Relaxed structures from a DFT study of these cases:
- interstitial H in NbSi2 (P6222)
- a neutral Nb vacancy in NbSi2 (P6222)
- H trapped at a vacancy of Nb in NbSi2 (P6222)
- a neutral Si vacancy in NbSi2 (P6222)
- H trapped at a vacancy of Si in NbSi2 (P6222)
- H migration by the interstitial mechanism in NbSi2 (P6222)

They can include metastable forms, forms that only their symmetry keeps from distorting, and reference structures, such as a clean host or a free molecule. Many lattices were held, and may come from another functional. Learned potentials proposed many of the starting structures, and made any amorphous part.

A supercell (1 H, 54 Nb and 108 Si atoms), relaxed in r2SCAN:
163
Lattice="0 0 13.1813 14.4181 0 0 -7.209 12.4864 0" pbc="T T T"
Si 1.14 0.657 1.1
Si 5.95 0.654 1.091
Si 10.751 0.657 1.098
Nb -1.201 2.081 1.099
Nb 3.603 2.081 1.095
Nb 8.412 2.082 1.097
Si 1.264 3.505 1.1
Si 6.073 3.506 1.095
Si 10.877 3.505 1.099
Si -1.264 4.82 1.1
Si 3.541 4.818 1.097
Si 8.35 4.821 1.098
Nb -3.604 6.244 1.099
Nb 1.201 6.242 1.099
Nb 6.008 6.243 1.097
Si -1.139 7.666 1.1
Si 3.667 7.665 1.098
Si 8.474 7.667 1.098
Si -3.666 8.982 1.099
Si 1.14 8.981 1.098
Si 5.945 8.98 1.097
Nb -6.006 10.406 1.098
Nb -1.2 10.405 1.098
Nb 3.605 10.405 1.097
Si -3.542 11.829 1.099
Si 1.267 11.829 1.098
Si 6.07 11.827 1.098
Nb 2.407 0.001 3.301
Nb 7.213 0 3.292
Si -0.001 1.312 3.294
Si 4.826 1.334 3.266
Si 9.614 1.315 3.295
Si 2.403 2.844 3.297
Si 12.014 2.847 3.295
Si 7.214 2.851 3.295
Nb 0 4.162 3.297
Nb 4.808 4.163 3.293
Nb 9.613 4.163 3.296
Si -2.403 5.478 3.296
Si 2.404 5.477 3.294
Si 7.211 5.479 3.294
Si -0.001 7.009 3.296
Si 4.806 7.008 3.294
Si 9.613 7.01 3.295
Nb -2.403 8.327 3.298
Nb 2.403 8.322 3.295
Nb 7.209 8.323 3.295
Si -4.806 9.64 3.296
Si 0.003 9.637 3.295
Si 4.804 9.635 3.293
Si -2.398 11.169 3.293
Si 2.403 11.17 3.294
Si 7.203 11.165 3.287
Nb 4.805 12.484 3.294
Si 3.785 0.607 5.438
Si 8.477 0.657 5.491
Si 13.264 0.653 5.49
Nb 1.184 2.081 5.5
Nb 6.009 2.077 5.491
Nb 10.814 2.08 5.493
Si -1.267 3.505 5.494
Si 3.541 3.524 5.485
Si 8.354 3.505 5.492
Si 1.259 4.827 5.489
Si 6.072 4.821 5.49
Si 10.874 4.821 5.493
Nb -1.201 6.242 5.493
Nb 3.604 6.242 5.492
Nb 8.412 6.243 5.492
Si -3.665 7.665 5.493
Si 1.141 7.665 5.492
Si 5.946 7.664 5.491
Si -1.138 8.978 5.495
Si 3.664 8.98 5.491
Si 8.473 8.979 5.492
Nb -3.602 10.411 5.495
Nb 1.206 10.402 5.493
Nb 6.003 10.401 5.488
Si -6.095 11.8 5.467
Si -1.222 11.805 5.495
Si 3.54 11.827 5.49
H 2.394 1.09 6.602
Si 1.017 0.603 7.746
Si 5.96 0.653 7.692
Si 10.746 0.657 7.691
Nb 3.624 2.082 7.681
Nb 8.412 2.08 7.688
Nb 13.217 2.077 7.69
Si 1.267 3.526 7.696
Si 6.076 3.506 7.688
Si 10.873 3.505 7.689
Si -1.265 4.82 7.691
Si 3.547 4.826 7.692
Si 8.35 4.821 7.689
Nb -3.605 6.243 7.69
Nb 1.203 6.242 7.689
Nb 6.008 6.242 7.688
Si -1.138 7.665 7.691
Si 3.667 7.665 7.689
Si 8.473 7.665 7.689
Si -3.667 8.979 7.69
Si 1.141 8.98 7.691
Si 5.944 8.977 7.687
Nb -6.01 10.411 7.686
Nb -1.196 10.402 7.693
Nb 3.601 10.402 7.689
Si -3.514 11.802 7.714
Si 1.268 11.827 7.691
Si 6.028 11.804 7.686
Nb 2.4 0 9.882
Nb 12.012 0 9.891
Si -0.019 1.335 9.917
Si 4.808 1.312 9.888
Si 9.611 1.315 9.887
Si 2.404 2.844 9.885
Si 7.211 2.847 9.887
Si 12.011 2.851 9.887
Nb -0.001 4.163 9.89
Nb 4.807 4.162 9.886
Nb 9.612 4.163 9.887
Si -2.404 5.479 9.888
Si 2.404 5.477 9.888
Si 7.21 5.478 9.886
Si 0.001 7.008 9.888
Si 4.808 7.009 9.886
Si 9.612 7.011 9.887
Nb -2.403 8.323 9.888
Nb 2.404 8.322 9.887
Nb 7.21 8.328 9.885
Si -4.805 9.64 9.886
Si 0.003 9.635 9.889
Si 4.804 9.636 9.887
Si -2.396 11.165 9.895
Si 2.404 11.17 9.888
Si 7.205 11.169 9.889
Nb 0.002 12.484 9.889
Si 3.665 0.658 12.082
Si 8.473 0.658 12.083
Si 13.274 0.655 12.091
Nb 1.204 2.082 12.087
Nb 6.008 2.081 12.082
Nb 10.813 2.081 12.084
Si -1.265 3.506 12.086
Si 3.545 3.504 12.081
Si 8.35 3.505 12.083
Si 1.265 4.819 12.085
Si 6.07 4.821 12.081
Si 10.874 4.821 12.084
Nb -1.201 6.243 12.084
Nb 3.606 6.242 12.082
Nb 8.411 6.244 12.083
Si -3.666 7.667 12.084
Si 1.141 7.664 12.084
Si 5.947 7.665 12.082
Si -1.139 8.98 12.084
Si 3.666 8.981 12.084
Si 8.472 8.982 12.083
Nb -3.605 10.406 12.084
Nb 1.202 10.404 12.084
Nb 6.007 10.405 12.084
Si -6.068 11.829 12.082
Si -1.261 11.827 12.084
Si 3.541 11.828 12.084

A supercell (1 H, 54 Nb and 108 Si atoms), relaxed in r2SCAN:
163
Lattice="0 0 13.1813 14.4181 0 0 -7.209 12.4864 0" pbc="T T T"
Si 5.941 0.649 1.102
Si 1.135 0.658 1.1
Si 10.751 0.658 1.098
Nb -1.2 2.079 1.097
Nb 3.596 2.084 1.088
Nb 8.409 2.082 1.098
Si 1.263 3.507 1.095
Si 6.077 3.515 1.094
Si 10.877 3.502 1.098
Si -1.263 4.818 1.097
Si 3.54 4.821 1.096
Si 8.352 4.822 1.097
Nb 1.203 6.244 1.095
Nb 6.011 6.246 1.096
Nb 10.814 6.239 1.096
Si -1.135 7.665 1.094
Si 3.671 7.668 1.096
Si 8.474 7.666 1.097
Si -3.667 8.971 1.094
Si 1.146 8.978 1.091
Si 5.947 8.983 1.098
Nb -6.004 10.405 1.099
Nb -1.198 10.405 1.095
Nb 3.607 10.406 1.097
Si -3.56 11.815 1.062
Si 1.268 11.83 1.097
Si 6.071 11.829 1.097
Nb 2.408 -0.001 3.296
H 4.252 0.006 3.303
Nb 7.216 0 3.296
Nb 12.016 0 3.296
Si -0.002 1.32 3.296
Si 9.615 1.314 3.295
Si 4.912 1.522 3.251
Si 12.016 2.846 3.295
Si 2.406 2.86 3.295
Si 7.239 2.873 3.301
Nb 0.003 4.16 3.296
Nb 4.809 4.197 3.295
Nb 9.617 4.167 3.296
Si -2.398 5.473 3.295
Si 2.401 5.486 3.295
Si 7.216 5.49 3.295
Si 0.007 6.997 3.295
Si 4.811 7.013 3.295
Si 9.61 7 3.295
Nb -2.4 8.291 3.296
Nb 2.407 8.319 3.295
Nb 7.212 8.326 3.295
Si -4.803 9.627 3.294
Si 0.029 9.614 3.289
Si 4.807 9.641 3.295
Si -2.303 10.967 3.336
Si 2.405 11.173 3.295
Si 7.206 11.166 3.294
Si 3.648 0.672 5.531
Si 8.476 0.657 5.493
Si 13.278 0.658 5.492
Nb 1.205 2.081 5.491
Nb 6.012 2.082 5.495
Nb 10.816 2.08 5.493
Si -1.262 3.503 5.492
Si 3.543 3.514 5.496
Si 8.357 3.508 5.5
Si 1.263 4.821 5.494
Si 6.073 4.822 5.496
Si 10.879 4.819 5.494
Nb -1.198 6.241 5.494
Nb 3.605 6.247 5.494
Nb 8.412 6.242 5.495
Si -3.668 7.665 5.494
Si 1.143 7.664 5.492
Si 5.947 7.668 5.493
Si -1.134 8.972 5.496
Si 3.667 8.985 5.492
Si 8.47 8.979 5.495
Nb -3.614 10.402 5.501
Nb 1.2 10.405 5.492
Nb 6.008 10.407 5.493
Si -6.074 11.827 5.491
Si -1.268 11.835 5.488
Si 3.544 11.828 5.492
Si 1.137 0.658 7.69
Si 5.944 0.66 7.693
Si 10.75 0.657 7.689
Nb -1.201 2.081 7.688
Nb 3.605 2.089 7.697
Nb 8.409 2.08 7.689
Si 1.266 3.505 7.69
Si 6.071 3.507 7.693
Si 10.877 3.503 7.69
Si -1.263 4.818 7.69
Si 3.542 4.826 7.692
Si 8.349 4.821 7.693
Nb -3.604 6.242 7.689
Nb 1.202 6.244 7.689
Nb 6.009 6.245 7.689
Si -1.14 7.664 7.691
Si 3.668 7.669 7.689
Si 8.473 7.666 7.69
Si -3.668 8.98 7.69
Si 1.139 8.982 7.688
Si 5.944 8.983 7.69
Nb -6.009 10.405 7.689
Nb -1.203 10.406 7.682
Nb 3.604 10.406 7.688
Si -3.544 11.829 7.696
Si 1.264 11.828 7.689
Si 6.069 11.829 7.69
Nb 2.402 0 9.886
Nb 7.209 0 9.886
Nb 12.014 0 9.886
Si -0.001 1.315 9.886
Si 4.809 1.316 9.888
Si 9.612 1.315 9.886
Si 2.401 2.85 9.889
Si 7.209 2.845 9.889
Si 12.015 2.846 9.886
Nb 0 4.162 9.886
Nb 4.806 4.163 9.887
Nb 9.612 4.161 9.887
Si -2.403 5.476 9.886
Si 2.403 5.478 9.886
Si 7.21 5.477 9.887
Si 0 7.01 9.885
Si 4.806 7.011 9.886
Si 9.612 7.008 9.886
Nb -2.403 8.323 9.885
Nb 2.403 8.326 9.885
Nb 7.209 8.325 9.886
Si -4.808 9.637 9.883
Si 0 9.641 9.883
Si 4.806 9.641 9.886
Si -2.401 11.171 9.884
Si 2.403 11.172 9.886
Si 7.208 11.172 9.886
Si 3.664 0.657 12.076
Si 8.472 0.659 12.083
Si 13.278 0.658 12.082
Nb 1.201 2.081 12.082
Nb 6.006 2.08 12.09
Nb 10.813 2.08 12.083
Si -1.263 3.503 12.082
Si 3.542 3.506 12.081
Si 8.35 3.503 12.083
Si 1.262 4.821 12.081
Si 6.068 4.823 12.081
Si 10.876 4.818 12.082
Nb -1.2 6.241 12.082
Nb 3.605 6.245 12.082
Nb 8.411 6.242 12.082
Si -3.665 7.66 12.079
Si 1.141 7.665 12.079
Si 5.947 7.667 12.082
Si -1.139 8.979 12.079
Si 3.666 8.984 12.082
Si 8.474 8.982 12.082
Nb -3.603 10.398 12.075
Nb 1.2 10.406 12.083
Nb 6.008 10.405 12.083
Si -6.071 11.827 12.081
Si -1.263 11.826 12.079
Si 3.542 11.828 12.082

A supercell (1 H, 54 Nb and 108 Si atoms), relaxed in r2SCAN:
163
Lattice="0 0 13.1813 14.4181 0 0 -7.209 12.4864 0" pbc="T T T"
Si 1.003 3.621 0.94
Si 1.137 0.641 1.088
Si 5.957 0.653 1.099
Si 10.747 0.656 1.098
Nb 3.617 2.079 1.094
Nb 8.409 2.08 1.1
Nb 13.212 2.083 1.095
Si 6.077 3.505 1.101
Si 10.866 3.503 1.098
Si -1.317 4.842 1.112
Si 8.349 4.821 1.099
Si 3.589 4.854 1.084
Nb 1.204 6.245 1.093
Nb 6.01 6.245 1.096
Nb 10.806 6.245 1.098
Si -1.139 7.671 1.097
Si 3.668 7.67 1.094
Si 8.471 7.67 1.098
Si -3.668 8.984 1.1
Si 1.141 8.987 1.098
Si 5.946 8.984 1.098
Nb -6.009 10.407 1.099
Nb -1.2 10.407 1.099
Nb 3.605 10.406 1.097
Si -3.538 11.83 1.102
Si 1.266 11.827 1.099
Si 6.069 11.828 1.099
H 2.191 2.935 1.844
Nb 12.016 0 3.295
Si 0.006 1.32 3.294
Si 4.818 1.303 3.302
Si 9.614 1.314 3.297
Si 7.213 2.846 3.3
Si 12.015 2.845 3.299
Nb -0.01 4.164 3.305
Nb 4.807 4.155 3.299
Nb 9.612 4.165 3.297
Si 2.397 5.447 3.284
Si -2.409 5.481 3.306
Si 7.211 5.479 3.294
Si 0.001 7.008 3.293
Si 4.805 7.011 3.293
Si 9.61 7.013 3.296
Nb -2.403 8.324 3.297
Nb 2.405 8.322 3.293
Nb 7.209 8.326 3.296
Si -4.805 9.644 3.296
Si 0.001 9.637 3.296
Si 4.807 9.64 3.293
Si -2.399 11.165 3.297
Si 2.406 11.169 3.295
Si 7.21 11.174 3.297
Nb -4.801 12.485 3.3
Nb 0.004 12.484 3.298
Si 2.491 2.837 3.473
Si 3.671 0.651 5.505
Si 8.474 0.657 5.494
Si 13.277 0.655 5.492
Nb 1.196 2.076 5.516
Nb 6.015 2.079 5.499
Nb 10.813 2.08 5.495
Si -1.268 3.504 5.494
Si 8.353 3.503 5.494
Si 1.257 4.821 5.496
Si 6.077 4.82 5.494
Si 10.874 4.819 5.496
Nb -1.2 6.242 5.493
Nb 3.603 6.239 5.486
Nb 8.412 6.243 5.492
Si -3.667 7.667 5.493
Si 1.142 7.665 5.489
Si 5.946 7.664 5.491
Si -1.138 8.981 5.492
Si 3.666 8.983 5.489
Si 8.472 8.983 5.492
Nb -3.603 10.406 5.493
Nb 1.203 10.404 5.491
Nb 6.007 10.405 5.49
Si -6.069 11.83 5.494
Si -1.258 11.825 5.495
Si 3.544 11.827 5.492
Si 3.589 3.522 5.553
Si 1.138 0.651 7.698
Si 5.946 0.655 7.693
Si 10.749 0.655 7.689
Nb -1.201 2.08 7.687
Nb 3.607 2.076 7.699
Nb 8.411 2.08 7.69
Si 1.267 3.508 7.693
Si 6.077 3.505 7.695
Si 10.875 3.505 7.69
Si -1.266 4.82 7.688
Si 3.545 4.831 7.699
Si 8.35 4.82 7.69
Nb -3.605 6.244 7.689
Nb 1.202 6.246 7.684
Nb 6.009 6.243 7.688
Si -1.141 7.668 7.688
Si 3.669 7.669 7.684
Si 8.474 7.667 7.688
Si -3.666 8.982 7.69
Si 1.139 8.981 7.687
Si 5.947 8.982 7.687
Nb -6.007 10.404 7.689
Nb -1.202 10.404 7.689
Nb 3.605 10.404 7.687
Si -3.541 11.823 7.694
Si 1.264 11.827 7.689
Si 6.069 11.828 7.687
Nb 2.405 -0.001 9.888
Nb 7.211 -0.001 9.889
Nb 12.014 -0.001 9.885
Si -0.002 1.312 9.883
Si 4.809 1.314 9.891
Si 9.612 1.314 9.887
Si 7.21 2.845 9.89
Si 12.011 2.844 9.88
Si 2.404 2.85 9.884
Nb -0.002 4.165 9.881
Nb 4.806 4.163 9.889
Nb 9.611 4.162 9.887
Si -2.405 5.478 9.885
Si 2.414 5.488 9.867
Si 7.211 5.478 9.886
Si -0.001 7.013 9.882
Si 4.811 7.015 9.883
Si 9.612 7.01 9.886
Nb -2.402 8.323 9.888
Nb 2.404 8.326 9.883
Nb 7.21 8.325 9.886
Si -4.805 9.638 9.887
Si 0.001 9.64 9.885
Si 4.808 9.641 9.884
Si -2.401 11.171 9.887
Si 2.404 11.171 9.885
Si 7.208 11.171 9.884
Si 1.284 4.86 12.027
Si 3.666 0.657 12.082
Si 8.474 0.658 12.084
Si 13.278 0.656 12.081
Nb 1.195 2.079 12.065
Nb 6.006 2.083 12.088
Nb 10.814 2.082 12.082
Si -1.277 3.509 12.068
Si 3.539 3.509 12.084
Si 8.35 3.504 12.084
Si 6.073 4.821 12.082
Si 10.868 4.824 12.082
Nb -1.204 6.247 12.08
Nb 3.605 6.25 12.074
Nb 8.411 6.245 12.082
Si -3.666 7.669 12.083
Si 1.136 7.677 12.081
Si 5.948 7.669 12.082
Si -1.141 8.986 12.083
Si 3.668 8.986 12.08
Si 8.472 8.984 12.083
Nb -3.605 10.408 12.084
Nb 1.202 10.407 12.082
Nb 6.008 10.405 12.082
Si -6.069 11.823 12.079
Si -1.261 11.827 12.082
Si 3.544 11.829 12.082

A supercell (1 H, 54 Nb and 108 Si atoms), relaxed in r2SCAN:
163
Lattice="0 0 13.1813 14.4181 0 0 -7.209 12.4864 0" pbc="T T T"
Si 1.07 3.621 0.96
Si 1.128 0.623 1.082
Si 5.951 0.655 1.099
Si 10.748 0.657 1.098
Nb -1.198 2.085 1.095
Nb 3.606 2.081 1.1
Nb 8.406 2.081 1.1
Si 6.073 3.505 1.101
Si 10.87 3.504 1.098
Si -1.304 4.838 1.109
Si 3.565 4.838 1.086
Si 8.348 4.82 1.099
Nb 1.205 6.249 1.093
Nb 6.008 6.244 1.097
Nb 10.809 6.245 1.098
Si -1.139 7.672 1.097
Si 3.668 7.67 1.095
Si 8.472 7.667 1.098
Si -3.668 8.983 1.099
Si 1.14 8.989 1.098
Si 5.945 8.984 1.098
Nb -1.2 10.408 1.099
Nb 3.603 10.406 1.097
Nb 8.407 10.403 1.099
Si -3.54 11.828 1.102
Si 1.265 11.829 1.098
Si 6.065 11.826 1.099
H 2.075 2.663 1.906
Nb 7.211 0 3.297
Nb 12.017 0.002 3.295
Si 0.005 1.315 3.297
Si 4.813 1.303 3.304
Si 9.614 1.316 3.297
Si 7.211 2.847 3.3
Si 12.016 2.845 3.298
Nb -0.007 4.165 3.303
Nb 4.802 4.16 3.298
Nb 9.612 4.164 3.296
Si -2.407 5.481 3.303
Si 2.396 5.461 3.286
Si 7.211 5.48 3.294
Si 0 7.01 3.293
Si 4.805 7.012 3.294
Si 9.61 7.011 3.296
Nb -2.403 8.324 3.297
Nb 2.404 8.326 3.293
Nb 7.209 8.324 3.296
Si -4.805 9.642 3.296
Si 0 9.639 3.296
Si 4.807 9.641 3.294
Si -2.4 11.165 3.296
Si 2.405 11.171 3.295
Si 7.209 11.173 3.297
Nb -4.801 12.478 3.3
Si 2.49 2.882 3.483
Si 3.669 0.653 5.505
Si 8.473 0.658 5.494
Si 13.277 0.656 5.492
Nb 1.2 2.077 5.513
Nb 6.014 2.079 5.499
Nb 10.813 2.081 5.495
Si -1.267 3.504 5.493
Si 8.353 3.504 5.494
Si 1.257 4.823 5.497
Si 6.078 4.822 5.493
Si 10.875 4.82 5.495
Nb -1.2 6.243 5.493
Nb 3.603 6.241 5.488
Nb 8.412 6.244 5.492
Si -3.667 7.667 5.493
Si 1.141 7.667 5.49
Si 5.946 7.666 5.492
Si -1.139 8.982 5.492
Si 3.665 8.984 5.489
Si 8.471 8.983 5.492
Nb -3.605 10.406 5.492
Nb 1.202 10.405 5.49
Nb 6.007 10.406 5.491
Si -6.069 11.829 5.495
Si -1.26 11.826 5.494
Si 3.544 11.828 5.492
Si 3.598 3.525 5.563
Si 1.138 0.652 7.698
Si 5.945 0.655 7.693
Si 10.749 0.657 7.689
Nb -1.201 2.081 7.688
Nb 3.606 2.076 7.702
Nb 8.41 2.081 7.69
Si 1.266 3.508 7.693
Si 6.078 3.505 7.696
Si 10.876 3.505 7.69
Si -1.266 4.82 7.688
Si 3.544 4.834 7.703
Si 8.35 4.821 7.69
Nb -3.605 6.244 7.689
Nb 1.202 6.247 7.686
Nb 6.009 6.244 7.689
Si -1.141 7.669 7.688
Si 3.669 7.67 7.685
Si 8.473 7.667 7.689
Si -3.666 8.982 7.69
Si 1.139 8.983 7.687
Si 5.947 8.983 7.688
Nb -6.007 10.404 7.69
Nb -1.202 10.405 7.689
Nb 3.605 10.405 7.688
Si -3.541 11.823 7.694
Si 1.264 11.828 7.689
Si 6.069 11.829 7.688
Nb 2.405 -0.001 9.888
Nb 7.211 0 9.889
Nb 12.014 0 9.885
Si -0.002 1.313 9.885
Si 4.808 1.314 9.892
Si 9.612 1.315 9.887
Si 2.402 2.85 9.886
Si 7.21 2.845 9.89
Si 12.011 2.845 9.882
Nb -0.003 4.165 9.88
Nb 4.806 4.163 9.889
Nb 9.611 4.162 9.887
Si -2.404 5.478 9.885
Si 2.412 5.488 9.871
Si 7.21 5.478 9.887
Si -0.002 7.014 9.882
Si 4.81 7.014 9.884
Si 9.612 7.01 9.886
Nb -2.402 8.324 9.888
Nb 2.404 8.326 9.884
Nb 7.21 8.325 9.886
Si -4.805 9.638 9.887
Si 0 9.641 9.885
Si 4.807 9.641 9.884
Si -2.402 11.171 9.887
Si 2.403 11.172 9.885
Si 7.207 11.171 9.884
Si 1.276 4.862 12.028
Si 3.665 0.658 12.084
Si 8.473 0.66 12.084
Si 13.277 0.657 12.082
Nb 1.193 2.081 12.069
Nb 6.008 2.084 12.086
Nb 10.815 2.083 12.083
Si -1.273 3.508 12.072
Si 3.538 3.508 12.081
Si 8.351 3.505 12.084
Si 6.071 4.821 12.083
Si 10.87 4.824 12.082
Nb -1.204 6.248 12.08
Nb 3.604 6.249 12.077
Nb 8.41 6.244 12.083
Si -3.666 7.668 12.083
Si 1.136 7.679 12.081
Si 5.947 7.668 12.083
Si -1.142 8.987 12.083
Si 3.667 8.986 12.081
Si 8.472 8.982 12.083
Nb -3.605 10.407 12.084
Nb 1.201 10.409 12.082
Nb 6.007 10.405 12.082
Si -6.069 11.82 12.075
Si -1.262 11.828 12.082
Si 3.543 11.83 12.082

A supercell (1 H, 54 Nb and 108 Si atoms), relaxed in r2SCAN:
163
Lattice="0 0 13.1813 14.4181 0 0 -7.209 12.4864 0" pbc="T T T"
Si 1.131 0.662 1.1
Si 5.946 0.658 1.098
Si 10.749 0.656 1.097
Nb 3.601 2.079 1.098
Nb 8.41 2.081 1.098
Nb 13.203 2.088 1.075
Si 1.264 3.512 1.091
Si 6.07 3.504 1.098
Si 10.868 3.509 1.091
Si -1.266 4.822 1.096
Si 3.543 4.821 1.097
Si 8.345 4.82 1.098
Nb -3.606 6.243 1.098
Nb 1.202 6.245 1.097
Nb 6.007 6.242 1.098
Si -1.138 7.667 1.098
Si 3.666 7.666 1.098
Si 8.473 7.665 1.098
Si -3.665 8.98 1.097
Si 1.14 8.982 1.098
Si 5.943 8.979 1.098
Nb -6.006 10.405 1.097
Nb -1.201 10.405 1.098
Nb 3.604 10.405 1.098
Si -3.537 11.828 1.088
Si 1.264 11.828 1.097
Si 6.063 11.83 1.091
Nb 7.209 -0.001 3.296
Nb 12.02 0.002 3.297
Si 4.811 1.316 3.292
Si 9.612 1.313 3.295
Si -0.089 1.397 3.254
Si 7.209 2.848 3.295
Si 2.417 2.87 3.289
Si 11.997 2.86 3.289
Nb -0.001 4.162 3.294
Nb 4.806 4.164 3.296
Nb 9.611 4.164 3.295
Si -2.403 5.482 3.294
Si 2.403 5.483 3.295
Si 7.209 5.478 3.296
Si 0 7.011 3.295
Si 4.806 7.008 3.295
Si 9.612 7.005 3.296
Nb -2.403 8.323 3.296
Nb 2.404 8.324 3.296
Nb 7.209 8.321 3.296
Si -4.804 9.627 3.292
Si 0.002 9.638 3.295
Si 4.804 9.636 3.296
Si 7.19 11.134 3.269
Si -2.398 11.167 3.296
Si 2.403 11.17 3.294
Nb -4.798 12.479 3.295
H 0.977 0.566 4.394
Si 3.694 0.658 5.498
Si 8.472 0.658 5.492
Si 13.236 0.661 5.519
Nb 1.199 2.09 5.492
Nb 6.01 2.08 5.492
Nb 10.812 2.082 5.493
Si -1.272 3.51 5.496
Si 3.547 3.507 5.495
Si 8.35 3.502 5.492
Si 1.261 4.826 5.491
Si 6.07 4.819 5.492
Si 10.872 4.821 5.492
Nb -1.201 6.243 5.492
Nb 3.604 6.243 5.493
Nb 8.412 6.24 5.494
Si -3.662 7.662 5.493
Si 1.14 7.667 5.492
Si 5.945 7.665 5.493
Si -1.138 8.981 5.493
Si 3.665 8.982 5.494
Si 8.475 8.96 5.499
Nb -3.604 10.404 5.494
Nb 1.202 10.405 5.492
Nb 6.013 10.408 5.492
Si -6.041 11.71 5.532
Si -1.257 11.825 5.492
Si 3.539 11.828 5.492
Si 1.139 0.648 7.688
Si 5.947 0.658 7.69
Si 10.748 0.656 7.69
Nb -1.2 2.082 7.691
Nb 3.602 2.078 7.689
Nb 8.41 2.08 7.688
Si 1.266 3.507 7.7
Si 6.071 3.503 7.69
Si 10.875 3.504 7.689
Si -1.264 4.822 7.691
Si 3.543 4.82 7.69
Si 8.347 4.817 7.69
Nb -3.604 6.241 7.689
Nb 1.202 6.243 7.688
Nb 6.007 6.242 7.689
Si -1.138 7.667 7.69
Si 3.667 7.666 7.69
Si 8.474 7.657 7.696
Si -3.666 8.979 7.692
Si 1.14 8.982 7.689
Si 5.943 8.98 7.691
Nb -1.2 10.404 7.69
Nb 3.604 10.404 7.689
Nb 8.41 10.389 7.712
Si -3.534 11.824 7.697
Si 1.264 11.828 7.69
Si 6.069 11.822 7.697
Nb 7.209 -0.001 9.887
Nb 12.014 0 9.886
Si 0.001 1.316 9.886
Si 4.806 1.314 9.886
Si 9.61 1.314 9.886
Si 2.404 2.845 9.889
Si 7.208 2.845 9.887
Si 12.013 2.847 9.885
Nb -0.001 4.162 9.886
Nb 4.806 4.16 9.886
Nb 9.611 4.161 9.886
Si -2.403 5.477 9.886
Si 2.404 5.477 9.886
Si 7.208 5.475 9.887
Si 0.001 7.009 9.886
Si 4.806 7.008 9.887
Si 9.614 7.006 9.889
Nb -2.401 8.322 9.887
Nb 2.403 8.323 9.886
Nb 7.209 8.322 9.889
Si -4.802 9.632 9.894
Si 0.001 9.638 9.887
Si 4.805 9.638 9.887
Si -2.401 11.169 9.889
Si 2.403 11.17 9.886
Si 7.208 11.172 9.894
Nb -4.806 12.485 9.886
Si 3.665 0.659 12.081
Si 8.471 0.658 12.082
Si 13.278 0.656 12.075
Nb 1.2 2.081 12.083
Nb 6.006 2.08 12.083
Nb 10.812 2.081 12.081
Si -1.267 3.51 12.075
Si 3.543 3.504 12.083
Si 8.347 3.503 12.082
Si 1.263 4.823 12.081
Si 6.068 4.82 12.083
Si 10.873 4.823 12.08
Nb -1.202 6.245 12.082
Nb 3.604 6.242 12.082
Nb 8.41 6.242 12.084
Si -3.666 7.665 12.083
Si 1.14 7.667 12.082
Si 5.945 7.664 12.083
Si -1.14 8.982 12.083
Si 3.665 8.982 12.083
Si 8.471 8.98 12.084
Nb -3.604 10.404 12.083
Nb 1.201 10.405 12.083
Nb 6.007 10.403 12.084
Si -6.067 11.828 12.083
Si -1.263 11.828 12.083
Si 3.542 11.827 12.082
